Simulation summary

We ran r2SCAN on Sr2AgF7 (P21/c) and found that its heat of formation is -3.02 eV/atom.

When CsTe3I (P4/nmm) is calculated with r2SCAN, the heat of formation is -0.51 eV/atom.

We ran r2SCAN+rVV10 on Ga8O5(BO4)(BO3)3 (Cm) and found that its heat of formation is -2.27 eV/atom.

We ran r2SCAN+rVV10 on VMoS4F (P-1) and found that its heat of formation is -1.22 eV/atom.

We ran r2SCAN+rVV10 on ScGe3As5 (P4/nmm) and found that its heat of formation is -0.26 eV/atom.

When ScNbOSe3 (Pnma) is calculated with r2SCAN+rVV10, the heat of formation is -1.73 eV/atom.

We ran r2SCAN+rVV10 on Co5SiP2 (P4/nmm) and found that its heat of formation is -0.42 eV/atom.

We ran r2SCAN+U on La3TiO6 (P2_1/m) and found that its heat of formation is -3.64 eV/atom.

When CaAl5P3 (R3m) is calculated with r2SCAN, the heat of formation is -0.51 eV/atom.

When MgSnP2 (Pna21) is calculated with r2SCAN, the heat of formation is -0.41 eV/atom.

When Ga5Si (P-1) is calculated with r2SCAN, the heat of formation is 0.03 eV/atom.

When CoInSn2 (Immm) is calculated with r2SCAN, the heat of formation is 0.10 eV/atom.